Crystal & System & Method & Remark & Result \\
\hline
α-cristobalite SiO$_2$(101) slab with a surface concentration of 4.9 F atoms per nm² & reaction Si* + F* + CF3COOH(g) → Si(CF3COO)* + HF(g) at a top Si atom (originally bonded to 3 O and 1 F), 1.63 nm² slab cell & ωB97M-V//r2SCAN+rVV10 & not checked against measurements & reaction energy for uptake of the ligand 0.49 eV \\
rutile stannic oxide & iridium on the tin site & r2SCAN with HSE06 band edges & such peaks were too low in GaN & luminescence band maximum for radiative capture of a hole by the defect with charge 0 1.41 eV \\